{"formula": "ZrSnS2Se2", "sg": "Cm", "case": "neutral antisite tin on the zirconium sublattice (site 2 of 2), pure-element reservoirs, 24-atom supercell", "xc": "DFT (LDA)", "defect formation energy [eV]": 3.41}
{"formula": "Ge6SSe4Te", "sg": "P1", "case": "neutral copper at an interstitial site, pure-element reservoirs, 24-atom supercell", "xc": "hybrid DFT (HSE06)", "remark": "doubtful: it includes the strain energy of another functional's geometry", "defect formation energy [eV]": 1.61}
{"formula": "lanthanum copper tin selenide (La3CuSnSe7)", "sg": "P63", "case": "bismuth atom occupying a selenium lattice site (site 1 of 3), 1 in every 14 substituted", "xc": "hybrid DFT (HSE06)", "theoretical maximum gap around the Fermi energy [eV]": 1.432, "theoretical HOMO-LUMO energy gap ΔEHL [eV]": 0.000, "total spin moment ms of the cell [μB]": 1, "largest atomic spin magnetic moment [μB]": 0.298}
{"formula": "Li2NiIn", "sg": "F-43m", "case": "(110) surface, 4.3 Å film", "xc": "DFT (r2SCAN)", "work function Φ [eV]": 3.59}
{"formula": "Ba2In2O5", "sg": "P4/mmm", "case": "Hg substituting for In, 1 in 8", "xc": "PBEsol0", "remark": "doubtful", "total spin moment ms of the cell [μB]": 0.500, "largest atomic spin magnetic moment [μB]": 0.111}
{"formula": "indium gallium aluminum phosphide (InGaAl3P5)", "sg": "Imm2", "case": "(100) slab, 7.8-Å-thick slab", "xc": "DFT (LDA)", "VBM depth below vacuum [eV]": 5.65}
{"formula": "SrPtCu4 intermetallic", "sg": "P-6m2", "case": "europium atom occupying a strontium lattice site, 1 in every 6 substituted", "xc": "PET-OMat-S (machine-learned potential)", "substitution energy [eV]": -0.42}
{"formula": "MgPdAu6 intermetallic", "sg": "Fmmm", "case": "(110) slab, 11.7-Å-thick slab", "xc": "DFT (r2SCAN)", "work function Φ [eV]": 4.89}
{"formula": "CuAl5 intermetallic", "sg": "P4/mmm", "case": "gallium atom occupying an aluminum lattice site (site 1 of 3), 1 in every 20 substituted", "xc": "hybrid DFT (HSE06)", "N(E) within ~0.4 eV of EF [states/eV per atom]": 0.293}
{"formula": "Ta3Au intermetallic", "sg": "P4/mmm", "case": "(110) slab, 7.1-Å-thick slab", "xc": "r2SCAN+rVV10", "remark": "doubtful: it includes the strain energy of another functional's geometry", "surface energy γ [J m⁻²]": 2.56}
{"formula": "lanthanum rhodium gallium germanide (LaRh2GaGe)", "sg": "I4mm", "xc": "HSEsol", "N(E) within ~0.4 eV of EF [states/eV per atom]": 0.376}
{"formula": "nickel arsenide (Ni2As)", "sg": "Fm-3m", "xc": "SOGGA", "N(E) within ~0.2 eV of EF [states/eV per atom]": 0.858, "Fermi-surface average of vF [10⁵ m/s]": 4.377}
{"formula": "yttrium platinum nickel germanide (Y2Pt3NiGe4)", "sg": "C222", "case": "aluminum atom occupying a germanium lattice site (site 2 of 3), 1 in every 12 substituted", "xc": "WC", "N(E) within ~0.4 eV of EF [states/eV per atom]": 0.539}
{"formula": "Ca4MgAg5", "sg": "P4/mmm", "case": "Cd substituting for Mg, 1 in 4", "xc": "DFT-PBEsol", "substitution energy [eV]": 0.17}
{"formula": "WAg intermetallic", "sg": "Cmme", "case": "(100) slab, 7.9-Å-thick slab", "xc": "hybrid DFT (HSE06)", "theoretical band gap [eV]": 0.00}
{"formula": "Ge2Si5", "sg": "C2/m", "case": "(001) surface, 17.6 Å film, hydrogen-capped", "xc": "DFT (r2SCAN)", "γ (relative to bulk and molecular H2) [J m⁻²]": 0.171}